Computed values

- CuGeSiO5 [P21/m]: r2SCAN+U+rVV10 volume 11.8 Å³/atom
- monoclinic Cu2 K4 S1 Te2 [C2/c, #15]: r2SCAN volume 35.0 Å³/atom
- trigonal C2 Sn2 Ti2 V1 [P-3m1, #164]: r2SCAN volume 14.6 Å³/atom
- tetragonal Bi2 Hf2 Ru1 [I4/mmm, #139]: r2SCAN volume 24.5 Å³/atom
- orthorhombic Ge1 O5 Sn1 Zn1 [Pnnm, #58]: r2SCAN volume 13.7 Å³/atom
- monoclinic Ga1 O4 V1 [C2/m, #12]: r2SCAN volume 11.4 Å³/atom
- rhombohedral Al16 Cs1 Li3 Pt8 [R-3m, #166]: r2SCAN volume 17.2 Å³/atom
- monoclinic Cd1 La1 Na1 O6 Te1 [Pc, #7]: HSEsol volume 12.8 Å³/atom